1. clean ruthenium (10-10) surface, reaction MoO2Cl2 → MoO2Cl* + Cl* at a full inhibitor layer of aniline (bound by aniline → C6H6N* + ½ H2; 3.3 per nm²), surface cell area 0.92 nm², p = 10 Pa: transition-state theory on rev-vdW-DF2//r²SCAN+rVV10 (remark: not checked against measurements; an unconfirmed saddle; its electronic state is in doubt; r2SCAN+rVV10's magnetism here may be an artefact; the inhibitors move aside, over an unknown barrier; with estimated vibrations) log10 of the rate constant from the adsorbed state in s⁻¹ at 400 °C 5.9
2. a-Al2O3 (7.2 OH/nm²), reaction [C6H6N]* + GaCl3 → Cl* + [C6H6N]GaCl2 at a full inhibitor layer of aniline (bound by aniline + OH* → C6H6N* + H2O; 4.5 per nm²), surface cell area 1.11 nm², p = 10 Pa: transition-state theory on rev-vdW-DF2//r²SCAN+rVV10 (remark: not checked against measurements; an unconfirmed saddle; one patch of a glass that a learned potential made; the slab has a lower form; with estimated vibrations) log10 of the rate constant from the adsorbed state in s⁻¹ at 250 °C -4.0
3. a-HfO2 (6.7 OH/nm²), reaction O-H* + LaCp3 → O-La(C5H5)2* + CpH (LaCp3 = tris(cyclopentadienyl)lanthanum) at a full inhibitor layer of aniline (bound by aniline + OH* → C6H6N* + H2O; 4.2 per nm²), less one molecule per cell,, surface cell area 1.19 nm², p = 10 Pa: transition-state theory on optB88-vdW//r²SCAN+rVV10 (remark: not checked against measurements; a surface atom is drawn up, over an unknown barrier; an unconfirmed saddle; one patch of a glass that a learned potential made; with estimated vibrations) log10 of the rate constant from the adsorbed state in s⁻¹ at 250 °C -4.0
4. amorphous MoO3 with 4.1 × 10¹⁴ OH/cm² (model of Mo native oxide), reaction Ru(tmm)(CO)3 → Ru(tmm)(CO)2* + CO (Ru(tmm)(CO)3 = tricarbonyl(trimethylenemethane)ruthenium) at a full inhibitor layer of 3-hexyne (bound by hexyne + H* → C6H11*; 2.7 per nm²), less one molecule per cell,, surface cell area 1.46 nm², p = 10 Pa: transition-state theory on optB88-vdW//r²SCAN+rVV10 (remark: not checked against measurements; an unconfirmed saddle; one patch of a glass that a learned potential made; with estimated vibrations) log10 of the rate constant from the adsorbed state in s⁻¹ at 250 °C -4.6, log10 of the reverse rate constant in s⁻¹ at 250 °C 10.2